First-principles data

When strontium zirconium oxide (Sr$_2$Zr$_3$O$_8$) (space group C2/m, #12) is calculated with HSE, the atomic volume is 15.3 A^3/atom.

We ran GGA-PBEsol on TaNb$_3$Co$_8$ intermetallic (space group Imm2, #44) and found that its formation energy from the elements is -0.21 eV/atom.

When Hg at the Ga position in indium gallium selenide (InGaSe$_3$) (space group C2/m, #12) (1 in 6) is calculated with TPSSh, the theoretical largest energy gap near the Fermi level is 0.791 eV and the theoretical energy separation between the highest filled and lowest empty states is 0.000 eV.

When Cd substituting for Au in LaAu2ZnAl2 (space group C2/m) (1 in 8) is calculated with r²SCAN, the mean density of states in a window of roughly ±0.4 eV centred on E$_F$ is 0.422 states/eV per atom.

We ran GGA-PBEsol on Ge$_2$SiC (space group Pm, #6) and found that its mean density of states in a window of roughly ±0.4 eV centred on E$_F$ is 0.109 states/eV per atom.

We ran PET-OMat-S (machine-learned potential) on a neutral Se vacancy in La$_3$PSe$_2$ (space group P$\bar{3}$m1, #164) (24-atom cell, from the pure elements) and found that its formation enthalpy is 4.54 eV.

When YScSe2 (space group R3m) is calculated with r²SCAN, the mean density of states in a window of roughly ±0.2 eV centred on E$_F$ is 0.297 states/eV per atom and the mean Fermi velocity ⟨v$_F$⟩ is 2.871 10⁵ m/s.

When Mg at the In position (site 2 of 5) in In$_5$GaP$_3$As$_3$ (space group Pm, #6) (1 in 10) is calculated with HSE (remark: doubtful), the theoretical largest energy gap near the Fermi level is 0.799 eV, the total spin magnetic moment of the cell is 0.000 Bohr magnetons and the maximum local spin moment is 0.000 Bohr magnetons.

We ran PBEsol+DMFT on Co$_3$NiPt$_4$ intermetallic (space group P1, #1) and found that its maximum long-time d-shell magnetic moment in the paramagnetic phase is 1.330 Bohr magnetons, its largest instantaneous d-electron local moment is 1.810 Bohr magnetons and its quasiparticle mass renormalisation is 2.614.

When the (001) surface of hafnium cobalt nitride (Hf$_2$CoN$_2$) (space group I4/mmm, #139) (5.8 Å film) is calculated with GGA-PBEsol (remark: doubtful), the mean density of states in a window of roughly ±0.2 eV centred on E$_F$ is 0.366 states/eV per atom and the electron spin polarization in an energy window around E$_F$ is 29.47 %.

We ran SOGGA11 on Ta at the vanadium position (15-fold site) in vanadium carbide (V$_3$C) (space group Cmcm, #63) (1 in 18) and found that its mean density of states in a window of roughly ±0.4 eV centred on E$_F$ is 0.576 states/eV per atom.

When Nb$_2$Pt$_2$S$_7$Br (space group Cm, #8) (close pair) is calculated with r2SCAN+D3(BJ) (remark: doubtful: the average over energy may be far from the value at the Fermi level itself, and can even change the other way), the mean density of states in a window of roughly ±0.4 eV centred on E$_F$ is 0.374 states/eV per atom.

When Zn at the Cd position (4-fold site) in Cd$_2$OS (space group Pnma, #62) (1 in 16) is calculated with DD-RSH-CAM, the theoretical largest energy gap near the Fermi level is 1.600 eV and the theoretical energy separation between the highest filled and lowest empty states is 1.600 eV.

When calcium nickel tin germanide (CaNiSnGe$_2$) (space group Fmm2, #42) is calculated with BLYP, the mean density of states in a window of roughly ±0.4 eV centred on E$_F$ is 0.378 states/eV per atom.

When TaFePt$_2$ intermetallic (space group I4/mmm, #139) is calculated with r²SCAN, the net magnetic moment μ is 0.65 μB/atom.

When a neutral Cu vacancy (next to 2 Cu, 4 Pt and 6 Zn) in Pt$_2$Cu$_3$Zn$_3$ intermetallic (space group Pmmm, #47) (32-atom cell, from the pure elements) is calculated with GGA-PBEsol, the formation enthalpy is 1.00 eV.

When a sheet of HfTaS3Se (space group Pm) (3 layers) is calculated with optB88-vdW (remark: doubtful), the WF is 5.38 eV.

We ran r2SCAN+D3(BJ)-ATM on Li$_2$AcBS$_4$(100) surface (space group I$\bar{4}$2m, #121) (15.8 Å film) and found that its theoretical E$_g$ (direct) is 2.228 eV.

When zirconium niobium carbide (Zr$_5$NbC$_5$) (space group C2/m, #12) is calculated with BLYP, the mean density of states in a window of roughly ±0.4 eV centred on E$_F$ is 0.350 states/eV per atom.

We ran r²SCAN on Cd at the Ga position in calcium rhodium gallium germanide (CaRh$_2$GaGe) (space group I4mm, #107) (1 in 5) and found that its substitutional energy is 1.60 eV.

We ran PBEsol+DMFT on Si at the Ge position in manganese gallium germanide (MnGaGe) (space group P4/nmm, #129) (1 in 8) (remark: doubtful: the result may owe much to the strain of another method's geometry) and found that its maximum long-time d-shell magnetic moment in the paramagnetic phase is 2.195 Bohr magnetons and its largest instantaneous d-electron local moment is 2.754 Bohr magnetons.

When PrCo₂Si₂ (space group I4/mmm) is calculated with GGA-PBEsol, the unit-cell edge length a is 3.890 Å and the c-axis length is 9.682 Å.

When CuIn$_2$ intermetallic (space group Fm$\bar{3}$m, #225) is calculated with r²SCAN, the unit-cell edge length a is 6.295 Å, the ρ is 7.805 g/cm^3, the mean nearest-neighbour (NN) spacing is 2.726 Å and the average distance from Cu to its 8 nearest neighbors is 2.726 Å.

When MgNi$_6$AsP$_3$ (space group Amm2, #38) is calculated with PBEsol+DMFT, the theoretical E$_{gap}$ is 0.00 eV.